First-principles data

compound, symmetry, system, method, remark, mean density of states in a window of roughly ±0.2 eV centred on E_F [states/eV per atom]
Ta3W2Mo, P3m1, "(11-20) surface plane, slab thickness = 4.6 Å", PBEsol, -, 1.244
Ta2NbWC3, R3m, "(11-20) surface plane, slab thickness = 7.7 Å", r²SCAN, -, 0.609
Ru2AlSi, P4/mmm, "(110) surface plane, slab thickness = 6.2 Å", r²SCAN, doubtful, 0.587
Nb4GeSe8, C2/m, "2D slab, thickness of 2 layers", GAM, -, 0.553